Computed values

GGA-PBEsol gives the (11-20) facet of In3Cu2Co2Sb3 (indium copper cobalt antimonide) (space group P3m1, no. 156) (8.3 Å thin film) a calculated electronic band gap of 0.0 eV.

r²SCAN gives the (10-10) facet of Au5CuSn6 intermetallic (space group P-31m, no. 162) (19.3 Å thin film) an E_vac − E_F of 4.5 eV.

MS0 predicts that Cs6K4CuAgSb4 (space group P2/m) (remark: doubtful: it includes the strain energy of another functional's geometry) has a ΔE_f of -0.4 eV atom⁻¹.

SG4 gives the (100) facet of SrIrGe3 (strontium iridium germanide) (space group I4mm, no. 107) (13.3 Å thin film) an E_vac − E_F of 3.8 eV.

GGA-PBEsol gives InGa3Al2P6 (space group C2) a polycrystalline longitudinal elastic wave velocity v_l of 6.219 km s⁻¹, a transverse elastic wave velocity in the polycrystal of 3.524 km s⁻¹ and a Θ_D (elastic) of 422.6 K.

GGA-PBEsol gives PtCu6 intermetallic (space group R-3, no. 148) an average volume per atom of 12 Å3/atom.

HSE predicts that substitutional As on the Te site in Be3ZnTe4 (beryllium zinc telluride) (space group P-43m, no. 215) (site fraction 1/32) has an energy of substitution of 1.5 eV.

HSE predicts that the (11-20) surface of CsLuTe2 (space group R-3m) (4.4 Å film) has a VBM depth below vacuum of 5.2 eV.

PET-MAD-S 1.6 (machine-learned potential) predicts that Ta3W2Mo2 intermetallic (space group P-1, no. 2) (remark: without LO-TO splitting) has a highest Γ-point phonon frequency of 195 cm⁻¹.

SCAN gives substitutional Zn on the Al site (next to 11 Al and 1 Ge) in Al8Ge (aluminum germanide) (space group I4/mmm, no. 139) (site fraction 1/24) a near-Fermi-level density of states (DOS, window half-width ≈ 0.4 eV) of 0.418 states/eV per atom.

r²SCAN predicts that the (100) surface of Ag2CdSiTe4 (space group I-42m) (9.4 Å film) has a specific surface energy of 0.5 J m⁻².

HISS gives a neutral Mo antisite on the Nb site in TiNbMo6 intermetallic (space group P4/mmm, no. 123) (32 atoms/cell) a near-Fermi-level density of states (DOS, window half-width ≈ 0.4 eV) of 0.484 states/eV per atom.